CoAl2 [P4/mmm]; r²SCAN; E_f: -0.36 eV atom⁻¹
Zn2Sm [Imma]; r²SCAN; number of electrons in occupied 5d states per Sm atom: 2.8; occupied Sm 5d band center relative to the Fermi level: -1.78 eV; number of electrons in occupied 3d states per Zn atom: 9.9; occupied Zn 3d band center relative to the Fermi level: -7.20 eV
La2NH3 [C2/m]; r²SCAN; number of electrons in occupied 5d states per La atom: 1.6; normalized first moment of the occupied La 5d projected density of states about the VBM: -1.79 eV; number of electrons in occupied 4f states per La atom: 0.2; normalized first moment of the occupied La 4f projected density of states about the VBM: -0.97 eV; number of electrons in occupied 2p states per N atom: 3.8; normalized first moment of the occupied N 2p projected density of states about the VBM: -0.87 eV
Na4Sc3NpSe8 [R-3m]; r²SCAN; net magnetic moment μ: 0.00 Bohr magnetons per atom
HfHgS2 [R3m]; r²SCAN+rVV10; electron effective mass in the ab plane: 0.31 mₑ; effective mass of electrons along the crystallographic c axis: 0.94 mₑ
ZrCr2Se4 [C2/m]; r²SCAN; C44: 38.7 GPa; C55: 31.5 GPa; C66: 33.6 GPa; C15: -3.9 GPa; C25: 6.4 GPa; C35: 5.1 GPa
Pd4SbTe [Cmc21]; r²SCAN; interband imaginary permittivity ε″ at 3 eV: 8.8; interband imaginary permittivity ε″ at 5 eV: 6.2
Rb2CrAs2 [Ibam]; r²SCAN+rVV10; magnetic moment at the Cr site: 2.64 μ_B; magnetic moment at the As site: -0.23 μ_B
CaFe2P2O9H [Pbam]; r²SCAN+U; net magnetic moment μ: 0.00 Bohr magnetons per atom
AuPt2Ca3 [P4/mmm]; r²SCAN; minimum Ca–Pt interatomic distance: 2.99 Å; minimum Ca–Au interatomic distance: 3.13 Å
GaCuFe2 [I4/mmm]; r²SCAN; logarithmic volume derivative of the magnetic moment: 0.63; bulk modulus under hydrostatic loading: 154 GPa
MnMgSe2 [R-3m]; r²SCAN shifted to the HSE06 gap; static index of refraction (electronic only): 2.63; ion-clamped dielectric constant: 6.90; RI at 589 nm: 2.82; long-wavelength refractive-index anisotropy: 0.008; double refraction for 589 nm light: 0.016; direct-transition absorption onset at α = 1 × 10⁴ cm⁻¹: 2.90 eV